Computed values

Compound; Space group; Theory; Result
NbV₃C₂; #74; r²SCAN; resistivity times mean free path along worst axis 12.3 ×10⁻¹⁶ Ω m²
beta-diplatinum silicide; -; r²SCAN; resistivity times mean free path along worst axis 27.3 ×10⁻¹⁶ Ω m²
Ni₂RhCu; #8; r²SCAN; "resistivity times mean free path along worst axis 13.6 ×10⁻¹⁶ Ω m²; spin polarisation of current 27 %"
Ba₂CuGa₃; #25; r²SCAN; "resistivity times mean free path along worst axis 54.5 ×10⁻¹⁶ Ω m²; spin polarisation of current -5 %"
EuCo₂(AsO₄)₂; #148; r²SCAN+U; "resistivity times mean free path along worst axis 963 ×10⁻¹⁶ Ω m²; spin polarisation of current -60 %"
Cu5Au4; P-1; r²SCAN; resistivity times mean free path along worst axis 10.6 ×10⁻¹⁶ Ω m²
Ti₃Co₂Pd; #123; r²SCAN; resistivity times mean free path along worst axis 106 ×10⁻¹⁶ Ω m²
Mn₂Rh₃Sn; #65; r²SCAN; "resistivity times mean free path along worst axis 29.3 ×10⁻¹⁶ Ω m²; spin polarisation of current 27 %"
Fe₅Co₆Ge; #71; r²SCAN; "resistivity times mean free path along worst axis 18.8 ×10⁻¹⁶ Ω m²; spin polarisation of current 85 %"
ordered ScGa₀.₅Al₁.₅; #69; r²SCAN; resistivity times mean free path along worst axis 23.0 ×10⁻¹⁶ Ω m²
MgScZr₂N₄; #74; r²SCAN; resistivity times mean free path along worst axis 19.1 ×10⁻¹⁶ Ω m²
hcp platinum; #194; r²SCAN; resistivity times mean free path along worst axis 5.66 ×10⁻¹⁶ Ω m²